Calculated properties

Calculations on NaFeO3 [Imma] with r2SCAN+U yield a shear modulus of 74 GPa and a Young's modulus of 179 GPa.
Calculations on Co3As [Fm-3m] with r²SCAN yield a shear modulus of 67 GPa and a Young's modulus of 180 GPa.
Calculations on RbKNaTlF6 [P21] with r²SCAN yield a shear modulus of 13 GPa and a Young's modulus of 34 GPa.
Calculations on Ag3Ru2Sb(SO4)6 [No. 1] with r2SCAN+U yield a shear modulus of 17 GPa and a Young's modulus of 44 GPa.
Calculations on Ti4WC4N [No. 194] with r²SCAN yield a shear modulus of 215 GPa and a Young's modulus of 520 GPa.
With r2SCAN+rVV10, we obtain for LiMgGaTe3 [I-42d] a shear modulus of 14 GPa and a Young's modulus of 36 GPa.
With r²SCAN, we obtain for HgTiO3 (mercury titanate) [No. 2] a shear modulus of 35 GPa and a Young's modulus of 92 GPa.
Calculations on GaTi4Ge3Te4 [P-42m] with r²SCAN yield a shear modulus of 44 GPa and a Young's modulus of 110 GPa.